Simulation summary

According to HSE06-D3(BJ) on r²SCAN+rVV10 geometries, one Kr atom on free-standing monolayer h-BN with a 13-atom hole (the three rings about one B) whose 9 rim atoms each carry one H (remark: r2SCAN+rVV10 missed its lab check on the few such cases measured) has an adsorption energy (in its physisorption well, negative if bound) of -0.183 eV.